Simulation summary

MS0 predicts that NaICl<sub>2</sub>(10-10) [P6<sub>3</sub>/mmc, #194] (film thickness 15.2 Å) has an E<sub>vac</sub> − E<sub>CBM</sub> of 4.4 eV.